First-principles data

InGaZnO4 in the amorphous phase, O atom (bonded to 1 In and 2 Ga; 2.84 Å from the defect) at an O vacancy (charge 0; the missing O was bonded to 2 In and 1 Ga; nearest metals In at 1.4 Å, Ga at 1.7 Å, In at 2.2 Å, Ga at 3.7 Å and Ga at 3.7 Å)
functional: HSE06 on r2SCAN geometries
remark: such values missed their lab check; a learned potential made the glass
electric quadrupole coupling constant C_Q of the O-17 nucleus: 7.20 MHz